{"formula": "CsSmSiS4", "sg": "P212121", "xc": "r2SCAN+rVV10", "hole mass (along b) [m_e]": 0.83, "hole mass (along a) [m_e]": 3.6}